DFT results

## Cu atom on the Al-terminated θ-CuAl₂(001) surface precovered with 19.2 H/nm², periodic surface cell of 1.46 square nanometres
rev-vdW-DF2 results
remark: this method missed its lab check on clean surfaces; the surface itself rearranges
adsorption energy relative to that on the clean surface (positive = destabilized): -0.60 eV

## aqueous Ge-Si scission with HF₂⁻ as the etching species (GeH₂(SiH₃)-SiH₃ cluster for SiGe), extra explicit H2O: 6, etchant: 1 mol/L, pathway: direct, no adduct
LC-ωPBE-D3(BJ)/SMD//B3LYP-D4 results
remark: this method missed its lab check
Gibbs free energy of association of the separated reactants into the reactant complex at 25 °C: 27.0 kJ/mol
Gibbs energy of the transition state relative to the separated reactants (Si-F forms, Ge-F forms, Ge-Si breaks and H transfer, 25 °C): 171.1 kJ/mol
Gibbs free energy of the product complex relative to the separated reactants at 25 °C: 28.8 kJ/mol

## EtSH/Au(111) (clean surface), adsorbed without dissociation, 0.86/nm²
r2SCAN+rVV10 results
remark: the real surface's reconstruction is left out
energy cost of deforming the surface to its adsorbed geometry: 0.04 eV
E_def(adsorbate): 0.03 eV
interaction energy of the deformed adsorbate and surface: -0.97 eV
E_ads,nl (nonlocal dispersion part of the adsorption energy): -0.38 eV

## hydroxylated monoclinic HfO2(001), with 7.6 bridging OH per nm², surface Hf atom (bonded to 6 O, and to N of the adsorbate; 1.1 Å below the adsorbate-free surface's top heavy atom) beside intact adsorbed NH3, coverage 0.95 per nm²
r2SCAN ΔSCF on r2SCAN+rVV10 geometries results
remark: its lab check passed, but had no case like this; less sure for a transition metal in a compound
XPS chemical shift of Hf 4f7/2 from the substrate component: -0.01 eV
initial-state contribution to the substrate-referenced hafnium 4f7/2 binding-energy shift: -0.23 eV
core-hole screening contribution to the Hf 4f7/2 BE shift relative to the substrate signal: 0.22 eV

## an antiparallel bilayer of MgBr2 on HfSe2 in AbC AcB stacking, sites lettered from the bottom, anions in capitals, strained to a common lattice
HSE06 on r2SCAN+rVV10 geometries results
remark: not checked against measurements
E_VBM(Γ) − E_vac (top side): -6.088 eV
layer 1 contribution to the VBM (layers counted from the bottom): 100 %
layer 2 contribution to the VBM (layers counted from the bottom): 0.00 %
E_CBM(M) − E_vac (top side): -4.706 eV
layer-projected weight of the conduction band minimum (CBM) on layer 1 from the bottom: 100 %
layer-projected weight of the conduction band minimum (CBM) on layer 2 from the bottom: 0.00 %

## the reaction SiH2Cl2* → SiH2Cl* + Cl* on Si-terminated TaSi2(10-12) precovered with 7.9 Br per nm², 1.53 nm² cell
rev-vdW-DF2 results
remark: this method missed its lab check on clean surfaces' barriers; the layer has a lower arrangement that the search missed; the surface itself rearranges; the layer rearranges into a higher form than its reference, and a lower one may exist; may include a further rebuilding of the surface; only an estimate, as no saddle converged; it binds differently on the clean surface
transition-state destabilisation relative to the clean surface, both energies referenced to the gas (positive = less stable): 2.62 eV

## vapor-phase conversion of PtH₃F₃ and SiH₄ into PtH₄F₂ and SiH₃F by exchange of ligands
ωB97X-D3(BJ) results
newly formed Si–F bond distance in product 2: 1.61 Å
Mayer bond order (MBO) of the newly formed Si–F bond in the second product: 1.06
Hirshfeld charge on Si in the second product: 0.43 e

## amorphous Ga-Zn oxide (Ga:Zn = 1:2), Zn atom (bonded to 4 O; 3.02 Å from the defect) at interstitial H (charge -1; as H on metal; nearest metals Ga at 1.5 Å, Ga at 2.6 Å, Zn at 2.9 Å, Zn at 3.0 Å and Ga at 3.1 Å)
HSE06 on r2SCAN geometries results
remark: such values missed their lab check; a learned potential made the glass; usually not the lowest form at this charge; includes a lasting rearrangement of the glass
zinc-67 quadrupolar coupling C_Q: 15.2 MHz

## dissociation of adsorbed NH₃ into adsorbed NH₂ and H on PF₃-precovered Ru(0001) (2.9 PF₃ per nm²), periodic surface cell of 1.02 square nanometres
rev-vdW-DF2 results
remark: not checked against measurements
reaction energy relative to isolated adsorbed species, without coadsorbate interactions: -0.04 eV

## reaction Mo((CH3)3CN)2Cl2* → Mo((CH3)3CN)Cl2* + (CH3)3CN* on Mo(110) precovered with 5.7 CH3 per nm², periodic surface cell of 1.75 square nanometres
rev-vdW-DF2 results
remark: this method missed its lab check on clean surfaces' barriers; the barrier may be too high, as the path starts above the reactants' lowest state
transition-state energy relative to the gas-phase reactant: -1.62 eV
transition-state destabilisation relative to the clean surface, both energies referenced to the gas (positive = less stable): 3.48 eV

## monoclinic ZrO2 (space group P21/c), Ge on Zr's site next to Ge on Zr's site, in its lowest form at each charge
DFT-HSE06 results
remark: not checked against measurements
defect relaxation volume in charge state -2 at EF = E_VBM: 3.5 Å^3
relaxation volume in charge state -2 with the Fermi level at the conduction band minimum: 4.6 Å^3
slope of defect formation energy vs. (001) biaxial tensile strain, charge state -2, Fermi level at VBM: 7 meV/%
strain derivative of the defect formation energy under uniaxial tension along [100], charge state -2, Fermi level at the VBM: -59 meV/%

## cubic In₂O₃, technetium-for-indium substitution (Tc_In), charge +2, spin 1, on the In site with 6 O at a mean 2.19 Å, about C2 symmetry, nucleus: In with 6 O at 2.12 to 2.31 Å, 3.38 Å from the atom with the most spin, mean of 2 alike
DFT-HSE06 results
NQCC of ¹¹⁵In: 131 MHz
quadrupole asymmetry parameter: 0.81
net unpaired spin inside the atomic Voronoi polyhedron: 0.008 electrons
l = 0 projected spin population in the atom's PAW sphere: 0.005 electrons
atomic p spin population ρp (PAW sphere): 0.004 electrons
integrated d spin density inside the atomic PAW sphere: 0.001 electrons